CsH4AlO2F4 (space group C2/c) by DFT-HSE06 => calculated largest energy gap near the Fermi level 8.547 eV, calculated HOMO-LUMO gap 8.547 eV
(101) tetragonal Zr<sub>4</sub>RuRh surface (space group P4/mmm), 9.4 Å film by DFT-HSE06 => density of states within about 0.2 eV of the Fermi energy 0.640 states/eV per atom
tetragonal InTaO<sub>4</sub> (indium tantalate) (space group I4<sub>1</sub>md), neutral O-site vacancy (V<sub>O</sub>) (next to 1 In and 2 Ta), 24-atom cell by DFT-r2SCAN => mean outward displacement of first-shell atoms from the defect site -0.112 angstrom, largest atomic shift in the host crystal 0.824 angstrom
monoclinic Hf<sub>3</sub>Ta<sub>4</sub>NbC<sub>8</sub> (space group Cm) by HISS => density of states within about 0.4 eV of the Fermi energy 0.219 states/eV per atom
triclinic Na<sub>4</sub>TiO<sub>4</sub> (sodium orthotitanate) (space group P-1), neutral Na-site vacancy (V<sub>Na</sub>) (site 1 of 4), 36-atom cell by DFT-PBEsol => total magnetic moment per cell 1 Bohr magnetons, maximum spin magnetic moment on a single atom 0.162 Bohr magnetons
tetragonal Ti<sub>4</sub>Fe<sub>5</sub>Al (space group P4/mmm), neutral Fe-site vacancy (V<sub>Fe</sub>) (next to 6 Fe and 8 Ti), 40-atom cell by r2SCAN+rVV10 => density of states within about 0.4 eV of the Fermi energy 0.555 states/eV per atom
rhombohedral Zr<sub>6</sub>N<sub>7</sub>Br (space group R3), middle pair by DFT-HSE06 => calculated largest energy gap near the Fermi level 2.179 eV, calculated HOMO-LUMO gap 0.178 eV
Mg2TiAu3 (space group P4/mmm), (101) surface, 6.0 Å film by optB86b-vdW+SOC (remark: doubtful) => density of states within about 0.2 eV of the Fermi energy 0.593 states/eV per atom
tetragonal Mn<sub>2</sub>CoAl (space group P4mm) by DFT-r2SCAN => lattice parameter a 2.948 angstrom, c 5.937 angstrom, mass density 6.300 g/cm3, ⟨d<sub>NN</sub>⟩ 2.517 angstrom, separation of the closest pair of atoms 2.471 angstrom
monoclinic In<sub>2</sub>AlN<sub>3</sub> (space group Cm), Si at the Al position (Si<sub>Al</sub>) (site 1 of 2), 25% Si by DFT-r2SCAN => calculated largest energy gap near the Fermi level 0.777 eV, calculated HOMO-LUMO gap 0.000 eV
hexagonal Ag<sub>3</sub>Zn<sub>3</sub>Al (space group P6<sub>3</sub>/m), neutral Zn antisite on the Al site (Zn<sub>Al</sub>), 28-atom cell, from the pure elements by N12 (remark: doubtful: it includes the strain energy of another functional's geometry) => formation energy 0.0 eV
GeAsSe, Si substituting for As in a sheet, 1 in 12 by DFT-HSE06 (remark: doubtful: the k-mesh, or the interpolation on it, may be too coarse) => total magnetic moment per cell 1 Bohr magnetons, maximum spin magnetic moment on a single atom 0.247 Bohr magnetons
rhombohedral Co<sub>2</sub>Cu<sub>2</sub>Al (space group R-3m), Ga at the Al position (Ga<sub>Al</sub>), 1 in 7 by DFT-r2SCAN (remark: doubtful: the cells may be in different spin or electronic states, so their differences needn't come from the stated change) => lattice parameter a 2.577 angstrom, c 30.57 angstrom, ⟨d<sub>NN</sub>⟩ (dopant site, 12-fold coordination) 2.542 angstrom, relative change in mean atomic volume 4.047 %
rhombohedral Hg<sub>3</sub>ZnSe<sub>2</sub>Te<sub>2</sub> (space group R3m), neutral Zn-site vacancy (V<sub>Zn</sub>), 32-atom cell by DFT-HSE06 => calculated HOMO-LUMO gap 0.000 eV
(11-20) trigonal CaIr<sub>2</sub>O<sub>6</sub> surface (space group P-31m), 10.5 Å film by DFT (LDA) => density of states within about 0.2 eV of the Fermi energy 0.612 states/eV per atom, spin polarisation in the vicinity of the Fermi level 19.39 %, maximum spin magnetic moment on a single atom 0.672 Bohr magnetons
monoclinic Ge<sub>2</sub>C (space group P2<sub>1</sub>), neutral C-site vacancy (V<sub>C</sub>) (site 2 of 2), 24-atom cell by DFT-r2SCAN (remark: doubtful: the result may have an error that comes from the set-up or the analysis) => mean outward displacement of first-shell atoms from the defect site -0.092 angstrom
(110) tetragonal BeGeN<sub>2</sub> surface (space group I-42d), 8.9 Å film by DFT-PBEsol => IP 6.0 eV
tetragonal CrFe<sub>2</sub>AlC (space group P4/mmm) by HSE12 => density of states within about 0.4 eV of the Fermi energy 0.268 states/eV per atom, spin polarisation in the vicinity of the Fermi level -17.13 %, maximum spin magnetic moment on a single atom 2.582 Bohr magnetons
MgYPd2 (space group P4/mmm), Sn substituting for Mg, 1 in 8 by PET-OMAD-S (machine-learned potential) => substitution energy E<sub>sub</sub> 0.1 eV
(010) monoclinic HgTl<sub>2</sub>SnI<sub>4</sub> surface (space group C2/m), 11.6 Å film by r2SCAN+D3(BJ)-ATM => IP 5.4 eV
LaY3Ag4O4 (space group I4mm) by DFT-r2SCAN => cell volume per atom 19 Å³ per atom
(110) monoclinic BaCu<sub>4</sub>P<sub>2</sub> surface (space group C2/m), 11.4 Å film by r2SCAN+SOC => γ<sub>surf</sub> 0.9 J m-2
(010) monoclinic CaBiO<sub>2</sub>Cl surface (space group P2<sub>1</sub>/m), 4.1 Å film by DFT-PBEsol => CBM depth below vacuum 3.0 eV
rhombohedral CaIr<sub>2</sub>RhAl<sub>4</sub> (space group R-3m) by DFT-PBEsol (remark: without LO-TO splitting) => highest optical phonon frequency at Γ 353 cm^-1
orthorhombic Sc<sub>3</sub>FeRu<sub>2</sub>Si<sub>3</sub> (space group Amm2) by PET-OMat-S (machine-learned potential) => G<sub>H</sub> 78.19 GPa, Hill-averaged Young's modulus 198.3 GPa, highest zone-center phonon frequency of the computed cell 417.2 cm^-1, ν<sub>H</sub> 0.268, longitudinal sound speed in the polycrystalline material 6.547 km s⁻¹, transverse sound velocity v<sub>t</sub> of the polycrystalline aggregate 3.685 km s⁻¹
InAlGaAs2Sb (space group P1) by optB88-vdW (remark: doubtful: it includes the strain energy of another functional's geometry) => mixing enthalpy with respect to Cm InAl<sub>2</sub>As<sub>2</sub>Sb and Cm InGa<sub>2</sub>As<sub>2</sub>Sb 2.024 meV per atom
hexagonal Ga2S3 (space group P61), Ge substituting for S (site 3 of 3), 1 in 18 by r2SCAN+rVV10 => substitution energy E<sub>sub</sub> 2.4 eV
tetragonal Ti<sub>4</sub>Mo<sub>2</sub>NiRh (space group P4/mmm) by PET-OMat-S (machine-learned potential) => cell volume per atom 15 Å³ per atom
(001) orthorhombic Pd<sub>2</sub>In surface (space group Pnma), 4.1 Å film by DFT-r2SCAN => ⟨d<sub>NN</sub>⟩ 2.693 angstrom, film thickness (nucleus to nucleus) 2.669 angstrom, separation of the closest pair of atoms 2.621 angstrom
rhombohedral Hf<sub>2</sub>GaC (space group R3m), neutral Hf-site vacancy (V<sub>Hf</sub>) (site 2 of 2), 28-atom cell by DFT-r2SCAN => mean outward displacement of first-shell atoms from the defect site 0.061 angstrom, largest atomic shift in the host crystal 0.544 angstrom
In2PSb (space group P3m1), Si substituting for P, 1 in 9 by DFT-r2SCAN => substitution energy E<sub>sub</sub> 1.1 eV
HfTi2Se (space group Cmcm) by MACE-MPA-0 (machine-learned potential) => ΔH<sub>f</sub> -0.6 eV/atom